First-principles data

formula; system; theory; remark; result
amorphous Ga-Zn oxide (Ga:Zn = 1:2); O atom (neighbours Ga at 1.83 Å (which has 4 O), Zn at 2.03 Å (4 O), Zn at 2.03 Å (4 O), Zn at 2.11 Å (5 O)), defect-free, quenched sample 3, 1 eV broadening, energy scale calibrated to ZnO's measured peak; r²SCAN with a full core hole; "not checked against measurements; a learned potential made the glass"; "peak cross-section of the O K-edge absorption (1st of 2 peaks) 1.18 Mb; peak cross-section of the O K-edge absorption (2nd of 2 peaks) 0.47 Mb"
a-InGaZnO4 obtained at a quenching rate of 270 K ps⁻¹; "O atom (neighbours Ga at 1.92 Å (which has 4 O), Zn at 1.96 Å (4 O), Zn at 2.07 Å (4 O), Zn at 2.08 Å (4 O); 2.9 Å from the defect) at an O vacancy (charge +2; the missing O was bonded to 2 In and 2 Zn; nearest metals In at 2.4 Å, Zn at 2.4 Å, In at 2.4 Å, Zn at 2.5 Å and Zn at 3.2 Å), spectrum broadened by 1 eV, photon energies calibrated using the experimental ZnO peak"; r²SCAN with a full core hole; "not checked against measurements; a learned potential made the glass"; peak cross-section of the O K-edge absorption (the only peak) 1.36 Mb
amorphous mixed oxide of indium, gallium and zinc in the atomic proportions 1:4:1; O atom (neighbours Ga at 1.84 Å (which has 4 O), Zn at 2.04 Å (5 O), Ga at 2.18 Å (5 O), In at 2.27 Å (6 O)), quenched structure 5, no defects, broadening of 1 eV, energy axis shifted so the ZnO peak matches experiment; r²SCAN with half a core hole; "not checked against measurements; a learned potential made the glass"; "peak cross-section of the O K-edge absorption (1st of 2 peaks) 0.91 Mb; peak cross-section of the O K-edge absorption (2nd of 2 peaks) 1.27 Mb"
In2O3 with an amorphous structure; "O atom (neighbours In at 2.15 Å (which has 5 O), In at 2.16 Å (6 O), In at 2.25 Å (4 O), In at 2.34 Å (5 O); 2.33 Å from the defect) at an O vacancy (charge 0; the missing O was bonded to 4 In; nearest metals In at 1.7 Å, In at 2.2 Å, In at 2.3 Å, In at 2.6 Å and In at 3.8 Å), spectrum broadened by 1 eV, photon energies calibrated using the experimental ZnO peak"; LAK with a full core hole on r²SCAN geometries; "not checked against measurements; a learned potential made the glass; it may ionize in a larger cell; includes a lasting rearrangement of the glass"; "peak cross-section of the O K-edge absorption (1st of 2 peaks) 1.08 Mb; peak cross-section of the O K-edge absorption (2nd of 2 peaks) 0.60 Mb"
amorphous In-Zn mixed oxide with a molar In-to-Zn ratio of 1:5; O atom (neighbours Zn at 2.02 Å (which has 4 O), Zn at 2.04 Å (5 O), Zn at 2.05 Å (4 O), In at 2.20 Å (6 O), Zn at 2.28 Å (5 O)), quenched structure 5, no defects, broadening of 1 eV, energy axis shifted so the ZnO peak matches experiment; LAK with a full core hole on r²SCAN geometries; "not checked against measurements; a learned potential made the glass"; "peak cross-section of the O K-edge absorption (1st of 2 peaks) 1.03 Mb; peak cross-section of the O K-edge absorption (2nd of 2 peaks) 1.12 Mb"
amorphous In-Zn mixed oxide with a molar In-to-Zn ratio of 1:2; "O atom (of a hydroxyl; neighbours Zn at 1.95 Å (which has 4 O), Zn at 1.97 Å (4 O), Zn at 2.03 Å (4 O); H at 1.028 Å; 1.03 Å from the defect) at interstitial H (charge +1; as a hydroxyl; nearest metals Zn at 2.3 Å, Zn at 2.4 Å, Zn at 2.6 Å, Zn at 2.6 Å and Zn at 2.6 Å), spectrum broadened by 1 eV, photon energies calibrated using the experimental ZnO peak"; LAK with a full core hole on r²SCAN geometries; "not checked against measurements; a learned potential made the glass"; "peak cross-section of the O K-edge absorption (1st of 2 peaks) 0.96 Mb; peak cross-section of the O K-edge absorption (2nd of 2 peaks) 1.35 Mb"
amorphous mixed oxide of indium, gallium and zinc in the atomic proportions 1:3:6; "O atom (neighbours Zn at 1.95 Å (which has 4 O), Zn at 1.97 Å (4 O), In at 2.14 Å (5 O), In at 2.28 Å (4 O); 3.15 Å from the defect) at an O vacancy (charge 0; the missing O was bonded to 3 In and 1 Zn; nearest metals In at 2.0 Å, Zn at 2.4 Å, In at 2.5 Å, In at 2.5 Å and In at 3.0 Å), spectrum broadened by 1 eV, photon energies calibrated using the experimental ZnO peak"; LAK with a full core hole on r²SCAN geometries; "not checked against measurements; a learned potential made the glass; it may ionize in a larger cell"; "peak cross-section of the O K-edge absorption (1st of 3 peaks) 0.73 Mb; peak cross-section of the O K-edge absorption (2nd of 3 peaks) 0.90 Mb; peak cross-section of the O K-edge absorption (3rd of 3 peaks) 0.33 Mb"
amorphous In-Ga mixed oxide with a molar In-to-Ga ratio of 1:5; "O atom (neighbours Ga at 1.89 Å (which has 4 O), Ga at 1.95 Å (5 O), Ga at 2.13 Å (5 O), In at 2.64 Å (6 O); 1.8 Å from the defect) at an O vacancy (charge +2; the missing O was bonded to 3 Ga; nearest metals Ga at 1.9 Å, Ga at 1.9 Å, Ga at 2.0 Å, Ga at 3.5 Å and Ga at 3.6 Å), spectrum broadened by 1 eV, photon energies calibrated using the experimental ZnO peak"; r²SCAN with half a core hole; "not checked against measurements; a learned potential made the glass"; "peak cross-section of the O K-edge absorption (1st of 3 peaks) 1.67 Mb; peak cross-section of the O K-edge absorption (2nd of 3 peaks) 1.00 Mb; peak cross-section of the O K-edge absorption (3rd of 3 peaks) 0.69 Mb"